formula, space group, system, method, remark, a_iso(¹¹⁹Sn) [MHz], anisotropic part (A∥ − a)/2 of the ¹¹⁹Sn hyperfine interaction [MHz]
rutile SnO2, P42/mnm, "N on O's site, charge +1, spin 1, about Cs symmetry, nucleus: Sn with 5 O at 1.99 to 2.06 Å and 1 N at 2.43 Å, 2.43 Å from the atom with the most spin", DFT-HSE06, this charge is never the stable one; the isotropic part lacks core polarization, 296, -6.99
IGZO (InGaZnO4), P2/m, "Sn–vacancy complex (Sn_In–Va_Zn), Ga and Zn ordered in rows, charge 0, spin 1/2, on the In site with 6 O at a mean 2.19 Å, about C1 symmetry, nucleus: Sn with 6 O at 2.02 to 2.15 Å, part of the defect, 4.66 Å from the atom with the most spin", r2SCAN on HSE06 geometries, this charge is never the stable one; the isotropic part lacks core polarization, 29.0, -0.64